DFT results

Q: What does DFT-LDA give for Pt2TaS6 (C2/m)?
A: The density of states within about 0.2 eV of the Fermi level is 0.580 states/eV per atom.

Q: What does r2SCAN meta-GGA give for V2GaC MAX phase (biaxially strained by -2.4% in the (10-10) plane)?
A: The density of states within about 0.2 eV of the Fermi level is 0.558 states/eV per atom, the energy relative to the unstrained cell is 18.24 meV/atom and the mean in-plane stress, positive in tension is -10.56 GPa.

Task: estimate the PBEsol+SOC result for Ti2CoSb (P21/m, #11).
Answer: calculated band gap 0.00 eV

Q: What does r2SCAN-L give for Ag3TeO3F3 (R3)?
A: The volume is 14.2 Å³ per atom.

Q: What does DFT-LDA give for ScAgLi2 (Fm-3m, #225)?
A: The volume is 15.8 Å³ per atom.

Q: What does HSE06 hybrid DFT give for CsNaPdSi2 (P-6m2)?
A: The calculated smallest direct gap is 1.083 eV and the hole mass (harmonic mean over directions) is 0.461 m_e.

Task: estimate the PBEsol+DMFT result for V3MoN2 (P3m1, #156).
Answer: calculated band gap 0.00 eV

Task: estimate the HSE06+D3(BJ) result for Ca2Al2Te5 (P-3m1, #164) (remark: doubtful: it includes the strain energy of another functional's geometry).
Answer: energy of formation -1.03 eV per atom

Task: estimate the DFT (PBEsol) result for InAlSe2 (I-42d, #122).
Answer: hole mass (harmonic mean over directions) 0.430 m_e

Q: What does SevenNet-l3i5 (machine-learned potential) give for CrRu3Co2 (Amm2, #38)?
A: The lowest optical phonon at the zone centre (negative if imaginary) is 41.54 cm⁻¹.

Task: estimate the r2SCAN meta-GGA result for Co5PdNi2 (R3m, #160) (under 15 GPa).
Answer: density of states within about 0.2 eV of the Fermi level 0.873 states/eV per atom, spin polarisation near the Fermi level -68.97 % and largest spin moment on one atom 1.946 μB

Task: estimate the HSE06 hybrid DFT result for K2NaLaF6 (I4/m, #87) (remark: doubtful).
Answer: hole mass (harmonic mean over directions) 4.238 m_e

Q: What does DFT (PBEsol) give for V3Mn5Co3Zn (P3m1)?
A: The energy of formation is -0.10 eV per atom.

Task: estimate the HSE06 hybrid DFT result for Ba2InBi5 (I4mm, #107) (-1.2% strain applied along the [110] axis).
Answer: density of states within about 0.2 eV of the Fermi level 0.556 states/eV per atom, energy relative to the unstrained cell 0.362 meV/atom and uniaxial stress, positive in tension -0.274 GPa

Q: What does r2SCAN meta-GGA give for Ti2ZnGa3 (Cmmm, #65) (-1% strain applied along the [100] axis)?
A: The lattice constant a is 3.755 Å, the lattice constant b is 12.12 Å, the lattice constant c is 3.982 Å, the density is 6.785 g/cm³, the mean distance to the nearest neighbour is 2.680 Å and the shortest distance from Ti to its first shell of neighbours is 2.682 Å.

Task: estimate the HSE06 hybrid DFT result for Pd9Ni2S (P4/mmm, #123) (remark: doubtful).
Answer: net moment 0.45 μB per atom

Task: estimate the DFT (PBEsol) result for Pb4CaO5 (I4/m, #87) (remark: without LO-TO splitting).
Answer: top optical phonon 514 cm⁻¹

Task: estimate the BEEF-vdW result for RbLuTe2 (P63/mmc, #194).
Answer: calculated smallest direct gap 2.150 eV

Q: What does r2SCAN meta-GGA give for MnPt2Co3 (C2/m) (-0.75% uniaxial strain along [010])?
A: The density of states within about 0.2 eV of the Fermi level is 0.704 states/eV per atom, the spin polarisation near the Fermi level is -54.61 % and the largest spin moment on one atom is 3.799 μB.

Task: estimate the rigid-ion Morse (force field) result for MgAl10O16 (R3m) (+1.6% uniaxial strain along [1-100], other dimensions held).
Answer: energy relative to the unstrained cell 2.824 meV/atom and uniaxial stress, positive in tension 6.201 GPa

Q: What does r2SCAN meta-GGA give for Al?
A: The density of states within about 0.2 eV of the Fermi level is 0.352 states/eV per atom, the mean Fermi velocity is 15.29 10⁵ m/s, the shear modulus (Hill average) is 45.39 GPa, the Young's modulus (Hill average) is 117.1 GPa, the Poisson's ratio (Hill average) is 0.290 and the longitudinal speed of sound in a polycrystal is 7.379 km/s.
When it is measured, the shear modulus is 26.2 GPa (high purity, annealed), the Young's modulus is 71 GPa (350 K), the Poisson's ratio is 0.33 (>99.5% pure) and the longitudinal speed of sound is 6400 m/s (298 K).

Q: What does DFT (PBEsol) give for Hf4NbGa3 (I4/mmm)?
A: The energy of formation is -0.38 eV per atom.

Task: estimate the r2SCAN meta-GGA result for zircon-type LuVO4 (-0.5% strain applied along the [110] axis).
Answer: mean transverse strain 0.206 %

Q: What does HSE06 hybrid DFT give for Cd3Hg2S5 (Imm2, #44) (biaxially strained by +0.75% in the (001) plane)?
A: The lattice constant a is 4.209 Å, the lattice constant b is 21.03 Å, the lattice constant c is 5.844 Å, the density is 5.770 g/cm³, the mean distance to the nearest neighbour is 2.558 Å and the shortest distance from S to its first shell of neighbours is 2.555 Å.